First-principles data

Within PBEsol, Mn3Fe2 (P4/mmm) is found to have a heat of formation of 0.08 eV/atom.
YCu2Zn3 (P6/mmm) was studied in BLYP, where its heat of formation equals -0.41 eV/atom.
Sr2RhAuN (P4/mmm) was studied in PBEsol, where its heat of formation equals -0.67 eV/atom.
PbSnSSe (P2/m) was studied in LAK, where its heat of formation equals -0.53 eV/atom.
calcium hexafluoroplumbate (R-3) was studied in PET-MAD-S 1.6 (machine-learned potential), where its heat of formation equals -2.93 eV/atom.
Within r2SCAN-L, LaCoAl5 (P4/mmm) is found to have a heat of formation of -0.38 eV/atom.
Within HSE06, ZrCuSn (P63/mmc) (remark: doubtful: it includes the strain energy of another functional's geometry) is found to have a heat of formation of -0.47 eV/atom.
In3SeS (P2/m) was studied in PET-OMAD-S (machine-learned potential), where its heat of formation equals -0.38 eV/atom.